Calculated properties

r²SCAN run on Fe₆C₃N₂ in R-3m, at 6 GPa finished: density of states within about 0.4 eV of the Fermi level = 0.751 states/eV per atom
SCAN+rVV10 run on marcasite-type RhN₂ finished: density of states within about 0.4 eV of the Fermi level = 0.458 states/eV per atom
SG4 run on PtLu₂ in Pnma finished: density of states within about 0.4 eV of the Fermi level = 0.861 states/eV per atom
MS0 run on TaNb3Ni8Cu4 in Fmm2, at 2.5 GPa finished: density of states within about 0.4 eV of the Fermi level = 0.548 states/eV per atom
PBEsol+SOC run on Fe2CoMn3 in P2/m, -1.5% biaxial strain in the (010) plane finished: density of states within about 0.4 eV of the Fermi level = 1.285 states/eV per atom, largest spin moment on one atom = 1.123 μB, largest orbital moment on one atom, in size = 0.011 μB
GGA-PBEsol run on VMo₃S₈ in Cmcm finished: density of states within about 0.4 eV of the Fermi level = 0.347 states/eV per atom
rev-vdW-DF2 run on ordered NbMoSe₀.₅Te₃.₅ in P3m1 finished: density of states within about 0.4 eV of the Fermi level = 0.501 states/eV per atom
GGA-PBEsol run on MoFeB2 in Pnma finished: density of states within about 0.4 eV of the Fermi level = 0.539 states/eV per atom
r²SCAN run on Ni7Ag4 in C2/m finished: density of states within about 0.4 eV of the Fermi level = 1.002 states/eV per atom, spin polarisation near the Fermi level = -66.41 %, largest spin moment on one atom = 0.698 μB
HSE run on Sc6NiPt3Cu6 in P-6 finished: density of states within about 0.4 eV of the Fermi level = 0.502 states/eV per atom
HSE run on In₃AsSb₂ in P-3m1, P3m1 ordered phase, 17% dissimilar pairs (remark: doubtful: a label or description may not fit the structure that was computed) finished: density of states within about 0.4 eV of the Fermi level = 0.428 states/eV per atom
TASK run on AlW₅N₆ in P3m1 finished: density of states within about 0.4 eV of the Fermi level = 0.515 states/eV per atom
optPBE-vdW run on Mo₂V₂TaSi₁₀ in I4/mmm finished: density of states within about 0.4 eV of the Fermi level = 0.294 states/eV per atom
r²SCAN run on Co2Ir3Al4 in Pmmm, spins up-up-down finished: density of states within about 0.4 eV of the Fermi level = 0.521 states/eV per atom, spin polarisation near the Fermi level = -13.12 %, largest spin moment on one atom = 2.214 μB
GGA-PBEsol run on Sn₃Ge₂Si₇ in Cm, uniaxial [001] strain of -1.2% finished: density of states within about 0.4 eV of the Fermi level = 0.107 states/eV per atom, energy relative to the unstrained cell = 0.715 meV/atom, uniaxial stress, positive in tension = -0.892 GPa
r²SCAN run on Pt₂NiCo₂₁ in Immm, at 1.5 GPa finished: density of states within about 0.4 eV of the Fermi level = 0.865 states/eV per atom, spin polarisation near the Fermi level = -70.12 %, largest spin moment on one atom = 1.998 μB
GGA-PBEsol run on Ni₇PtCoFe₃ in Pmmm, +1% biaxial (001) strain at constant perpendicular cell length finished: density of states within about 0.4 eV of the Fermi level = 0.859 states/eV per atom, spin polarisation near the Fermi level = -55.99 %, largest spin moment on one atom = 2.916 μB, energy relative to the unstrained cell = 3.321 meV/atom, mean in-plane stress, positive in tension = 4.703 GPa
GGA-PBEsol run on Ni₇Cu₅ in P3m1 finished: density of states within about 0.4 eV of the Fermi level = 1.133 states/eV per atom, spin polarisation near the Fermi level = -42.46 %, largest spin moment on one atom = 0.648 μB
r²SCAN run on SnCu₂Te₃ in Cc, P1 ordering finished: density of states within about 0.4 eV of the Fermi level = 0.183 states/eV per atom, energy relative to the Imm2 order = 1.199 meV/atom
HSE run on CoFeSi in Pnma, (010) plane strained biaxially by -1.2% finished: density of states within about 0.4 eV of the Fermi level = 0.332 states/eV per atom, spin polarisation near the Fermi level = -37.25 %, largest spin moment on one atom = 2.801 μB
GGA-PBEsol run on Ni₇CoSi₂Ge₂ in Pm, +2% biaxial (010) strain at constant perpendicular cell length finished: density of states within about 0.4 eV of the Fermi level = 0.481 states/eV per atom, energy relative to the unstrained cell = 11.12 meV/atom, mean in-plane stress, positive in tension = 7.725 GPa
GGA-PBEsol run on Bi3MnFeSb3O14 in R-3m (remark: not the ground state) finished: density of states within about 0.4 eV of the Fermi level = 0.235 states/eV per atom, spin polarisation near the Fermi level = -43.34 %, largest spin moment on one atom = 4.309 μB
HSE run on InPt₉TiHf in I4/mmm finished: density of states within about 0.4 eV of the Fermi level = 0.315 states/eV per atom
mBEEF run on Sn₈GePb₇ in P-4 finished: density of states within about 0.4 eV of the Fermi level = 0.192 states/eV per atom